DFT results

When nitrogen on the oxygen site near the interface of a-HfO2 on a-InGaZn4O7 (d = 4.0 Å from interface 2 into a-InGaZn4O7, first shell 1 Ga / 2 Zn) is calculated with HSE (remark: one site in one model; the glass itself may hold the carrier; not converged with the cell's size; this method missed its lab check), the transition level above valence band of amorphous InGaZn4O7 (+2/0) is 2.03 eV, the transition level below conduction band of amorphous InGaZn4O7 (+2/0) is 0.45 eV, the transition level above valence band of amorphous HfO2 (+2/0) is 2.05 eV, the transition level below conduction band of amorphous HfO2 (+2/0) is 3.50 eV, the transition level above valence band of amorphous InGaZn4O7 (0/-1) is 2.10 eV and the transition level below conduction band of amorphous InGaZn4O7 (0/-1) is 0.38 eV.

We ran HSE on N on O's site with added H near the interface of amorphous Al2O3 on amorphous InGaZn4O7 (2.2 Å into the amorphous InGaZn4O7 from interface 1) (remark: one site in one model; a metastable level; the passivant doesn't stay bonded at the defect; includes a wider rearrangement of the stack; an unsure charge correction; this method missed its lab check) and found that its transition level above valence band of amorphous InGaZn4O7 (+4/+3) is 1.39 eV.